{"compound": "reaction Si3H8* → SiH3SiHSiH3* + H* on Si-terminated IrSi(011) (axes b < a < c) precovered with 2.5 CH2CHCH2 per nm²", "system": "in-plane cell area 1.57 nm²", "method": "RPBE//rev-vdW-DF2", "remark": "not checked against measurements; it may split as it lands; the layer rearranges into a higher form than its reference, and a lower one may exist; an adsorbate has partly split", "reaction energy with each species adsorbed separately [eV]": -0.76}
{"compound": "reaction Hf(CH3O)(MeCp)2(CH3)(NH)* + H* → Hf(CH3O)(MeCp)2(NH)* + CH4* on Hf/N-terminated HfN(100)", "method": "r2SCAN+rVV10//rev-vdW-DF2", "remark": "this method puts whole depositions too far uphill", "reaction energy with each species adsorbed separately [eV]": -0.60}
{"compound": "elementary step Al(N(CH3)2)3I(ads) → Al(N(CH3)2)3(ads) + I(ads) on ZrAl3(110) (D0₂₃ structure, Al termination)", "method": "optB88-vdW//rev-vdW-DF2", "remark": "this method puts whole depositions too far uphill", "reaction energy with each species adsorbed separately [eV]": -0.56}
{"compound": "reaction SiN(CH3)2* → N(CH3)2* + Si* on Mo/Si-terminated tetragonal MoSi2(110)", "method": "optB88-vdW//rev-vdW-DF2", "remark": "not checked against measurements", "reaction energy with each species adsorbed separately [eV]": 0.01}
{"compound": "the reaction Si(CH3)3(OC(CH3)(CHC(CH3)(O)))* → Si(CH3)2(OC(CH3)(CHC(CH3)(O)))* + CH3* on Pt(111)", "method": "rev-vdW-DF2", "remark": "not checked against measurements", "reaction energy with each species adsorbed separately [eV]": -1.11}
{"compound": "(2×1)-reconstructed Si(100) carrying one F on every dimer atom", "system": "etch step (*Si)2(*SiF)CF + F(g) → (*Si)(*SiF)CF2 + *Si• (F• breaking the C-Si back bond, from the C side; C in place of the reacting Si atom), surface area of 1.18 nm² per cell", "method": "rev-vdW-DF2//r2SCAN+rVV10", "remark": "not checked against measurements", "reaction energy from the separated reactants to the product [eV]": -2.28}
{"compound": "conversion of one adsorbed N2H4 to 2 adsorbed NH2 species on the rhodium (211) surface precovered by CH2CHCH2 at an areal density of 2.8 per nm²", "system": "in-plane cell area 1.07 nm²", "method": "optB88-vdW//rev-vdW-DF2", "remark": "not checked against measurements", "reaction energy with each species adsorbed separately [eV]": -1.69}
{"compound": "clean InP(110) slab", "system": "etch step *PH2 + *PH → *P + PH3(g) (PH3 forming from PH2 and a neighbouring PH; once the site has reacted with 3 HF), surface area of 1.47 nm² per cell", "method": "RPBE//r2SCAN+rVV10", "remark": "not checked against measurements; the initial surface may have a lower form; the reference surface relaxed to a lower form", "energy of reaction with the products at infinite separation [eV]": 0.86, "reaction energy to the adsorbed products, before desorption [eV]": 0.35}